DFT results

Within DFT (PBE), Cd3InGaO6 in R3m (at 10 GPa) is found to have an average volume per atom of 14 Å3/atom.

titanium(IV) sulfide (TiS2) in P-3m1 (+3% biaxial strain in the (0001) plane, other dimensions held) was studied in DFT (LDA) (remark: doubtful), where its N(E) within ~0.2 eV of EF equals 0.169 states/eV per atom.

Al2Cu3 in R-3m was studied in DFT (PBE), where its calculated band gap equals 0.0 eV. When Al2Cu3 (δ) is measured, the band gap is 0 eV (metallic, no gap).

Fe2Pt3Ni3 in P4mm (+2% biaxial strain in the (001) plane, other dimensions held) was studied in DFT (PBEsol), where its mean nearest-neighbour distance equals 2.547 angstrom, its minimum first-shell distance around Pt equals 2.573 angstrom and its longest Pt bond length in the first coordination shell equals 2.778 angstrom.

hexagonal gadolinium(III) oxide (+1.6% uniaxial strain along [0001]) was studied in DFT (PBE), where its ⟨ε⊥⟩ equals -0.392 %.

GeCSe4 in Cc was studied in optB86b-vdW, where its harmonic mean of the directional hole effective masses equals 0.994 mₑ.

Within LDA+SOC, GaB3N2Sb2 in Pmm2 is found to have a calculated band gap of 0.0 eV.

BiSbSe2Te in R3m was studied in SevenNet-0+D3(BJ) (machine-learned potential), where its lowest zone-center optical phonon frequency (negative if imaginary) equals 38.85 cm^-1.